{"formula": "La2TaNbO8", "sg": "P2", "case": "-0.5% axial strain in the [001] direction", "xc": "PBE0", "theoretical band gap [eV]": 5.82}
{"formula": "ScPS4", "sg": "I-4", "xc": "DFT (PBE)", "theoretical band gap [eV]": 1.50}
{"formula": "Co3In2Te2", "sg": "R-3m", "case": "spins ferromagnetic", "xc": "DFT (r2SCAN)", "theoretical band gap [eV]": 0.00}
{"formula": "La3Ti2N3O4", "sg": "Immm", "case": "at the lattice parameters of La3Sn2N3O4", "xc": "optB88-vdW", "theoretical band gap [eV]": 0.81}
{"formula": "B1 scandium nitride", "measured": "band gap = 0.9 eV", "xc": "BLYP", "theoretical band gap [eV]": 0.15}
{"formula": "mercury sulfide (HgS)", "sg": "P3_121", "measured": "band gap = 2.1 eV (red form)", "xc": "BLYP", "theoretical band gap [eV]": 0.00}
{"formula": "hafnium germanate (HfGeO4)", "sg": "P-4m2", "case": "at the lattice parameters of HfSnO4", "xc": "revPBE", "theoretical band gap [eV]": 0.32}
{"formula": "AlB7N8", "sg": "Imm2", "case": "under an applied pressure of 3 GPa", "xc": "DFT (LDA)", "theoretical band gap [eV]": 2.45}
{"formula": "Zn4HfSiO8", "sg": "I-4", "xc": "mBJ", "theoretical band gap [eV]": 4.48}
{"formula": "MoReSe4", "sg": "P-6m2", "case": "under an applied pressure of 1.5 GPa", "xc": "PBE+D3(BJ)", "theoretical band gap [eV]": 0.00}
{"formula": "Y3NbO7", "sg": "Cmmm", "xc": "HSE06@PBE", "theoretical band gap [eV]": 4.66}
{"formula": "CsKPtF6", "sg": "F-43m", "case": "+1% axial strain in the [111] direction", "xc": "B3LYP", "theoretical band gap [eV]": 5.11}
{"formula": "Hf3SnO8", "sg": "Amm2", "xc": "HSE06@PBE", "theoretical band gap [eV]": 4.66}
{"formula": "MgCd2ZnO4", "sg": "Cm", "xc": "DFT (r2SCAN)", "theoretical band gap [eV]": 0.86}
{"formula": "W2Mo2SSe7", "sg": "P3m1", "xc": "GLLB-SC", "theoretical band gap [eV]": 1.06}
{"formula": "molybdenum disulfide (MoS2)", "case": "free-standing 2D crystal, isotropic in-plane strain of -1.2%", "xc": "HSE06@PBE", "theoretical band gap [eV]": 2.32}